Calculated properties

Crystal & Symmetry & System & Theory & Remark & Result \\
\hline
m-hafnium(IV) oxide & - & oxygen divacancy (V$_{\mathrm{O}}$–V$_{\mathrm{O}}$), 4-fold Hf-coordinated O site (mean distance 2.20 Å) and 4-fold Hf-coordinated O site (mean distance 2.20 Å), total magnetic moment 0 μB for q = -2 and 1 μB for q = -3 & r2SCAN & the spin is unsure; one charge would lose its carrier to a band; this method missed its lab check & (-2/-3) defect level above the top of the valence band 4.77 eV; (-2/-3) defect level below the bottom of the conduction band -0.19 eV \\
4H-carborundum & - & defect pair of N substituting for C and S substituting for C (N$_{\mathrm{C}}$–S$_{\mathrm{C}}$), lowest-energy configuration for each charge state & DD-r2SCAN & the pair may not be bound; its two charges lie on unlike sites or axes; not checked against measurements & (+2/+1) defect level above the top of the valence band 2.21 eV; pressure coefficient of the (+2/+1) charge transition level with respect to the valence band edge 8 meV/GPa; pressure coefficient of the depth of the (+2/+1) charge transition level below the conduction band edge -5 meV/GPa \\
ordered Hf$_{0.5}$Zr$_{0.5}$O$_2$ & Pc & defect pair of Y substituting for Zr and the H interstitial (Y$_{\mathrm{Zr}}$–H$_{\mathrm{i}}$), total magnetization (μB): 1 for q = -1, 0 for q = -2, metastable minimum for q = -2 & r2SCAN & one charge is never the lowest (negative U); this method missed its lab check & (-1/-2) defect level above the top of the valence band 2.14 eV; (-1/-2) defect level below the bottom of the conduction band 2.33 eV \\
wurtzite GaN & P63mc & As on N's site next to Li on Ga's site, in its lowest form at each charge & HSE06 & not checked against measurements & (-1/-2) defect level above the top of the valence band 2.17 eV; pressure coefficient of the (-1/-2) charge transition level with respect to the valence band edge 14 meV/GPa; pressure coefficient of the depth of the (-1/-2) charge transition level below the conduction band edge 24 meV/GPa \\
diamond cubic Si & Fd-3m & B on Si's site next to S on Si's site, net spin 0 μB at charge +1 and 1 μB at charge 0 & r2SCAN & this method missed its lab check & (+1/0) defect level above the top of the valence band 0.52 eV; (+1/0) defect level below the bottom of the conduction band 0.26 eV \\
corundum (aluminum(III) oxide) & - & W substituting for Al (W$_{\mathrm{Al}}$), net magnetization 2 μB (q = +1), 3 μB (q = 0) & r2SCAN & a lower state was found; this method missed its lab check & (+1/0) defect level above the top of the valence band 3.57 eV; (+1/0) defect level below the bottom of the conduction band 3.58 eV \\